{"compound": "Ti₄ZnSnC₂", "space_group": "No. 187", "method": "r2SCAN", "unscreened plasma energy of the conduction electrons [eV]": 3.44, "lowest of the three principal unscreened plasma energies [eV]": 1.35, "lowest volume plasmon energy Ep [eV]": 15.89, "plasmonic figure of merit −ε′/ε″ at 633 nm": 0.07, "opaque-surface solar absorptance α_sol [%]": 46, "daylight transmission at 10 nm thickness [%]": 30}
{"compound": "La₂Ir₄Ge₃Sb", "space_group": "No. 115", "method": "r2SCAN", "unscreened plasma energy of the conduction electrons [eV]": 3.55, "lowest of the three principal unscreened plasma energies [eV]": 1.43, "lowest volume plasmon energy Ep [eV]": 15.19, "opaque-surface solar absorptance α_sol [%]": 47, "daylight transmission at 10 nm thickness [%]": 29, "spectral width of the hyperbolic regime [eV]": 0.20}